Calculated properties

Task: estimate the rev-vdW-DF2 result for trimethylindium on a clean tungsten (110) surface (coverage 0.88 per nm², reacted: split into InCH3 (on W) and 2 × CH3 (on W), 2 In-C bonds opened).
Answer: shortest bond from adsorbate In to surface W 2.81 Å